DFT results

Formula & Space group & System & Theory & Remark & Result \\
\hline
K2SrV2O7 & I4/mmm & - & PBE+U & - & E$_{form}$ -2.50 eV/atom \\
Pb$_5$S$_2$Se$_3$ & No. 166 & - & r²SCAN+rVV10 & - & calculated smallest direct gap 0.701 eV \\
ZrTiN2I2 & Pmm2 & -1.6% uniaxial strain along [100] & optB88-vdW & - & calculated smallest direct gap 0.356 eV \\
BiSbS$_3$ & - & sheet & r2SCAN & - & calculated smallest direct gap 1.588 eV \\
FeZnPBr & - & sheet & PBEsol & not the ground state; doubtful & vacuum work function 5.40 eV \\
In$_2$SbBr & No. 187 & P = 1 GPa & PBE+D3(BJ) & - & crystal density 6.208 g/cm³; mean nearest-neighbor separation 2.918 Å; minimum first-shell distance around Sb 2.963 Å; maximum first-shell bond length around antimony 2.963 Å; dilatation ΔV/V -29.31 % \\
In$_6$PAs$_5$ & No. 8 & - & r²SCAN+D3(BJ) & - & calculated electronic band gap 0.22 eV \\
ZrNbO$_4$ & No. 31 & - & SevenNet-l3i5 (machine-learned potential) & - & softest optical mode frequency at q = 0 (negative if unstable) 81.49 cm^-1 \\
Sn$_3$GeC$_2$ & No. 44 & - & PET-MAD-S 1.6 (machine-learned potential) & - & cell volume per atom 21.5 A^3/atom \\
FePS$_3$ & No. 12 & biaxially strained by +1.5% in the (001) plane & HSEsol & - & net magnetic moment μ 0.80 μB/atom \\
Cd$_5$Hg$_2$S$_6$Te & No. 160 & - & PBEsol & - & cell volume per atom 26.2 A^3/atom \\
Hf$_2$GeSiO$_8$ & No. 35 & - & PBEsol & - & ε(0) 28.4 \\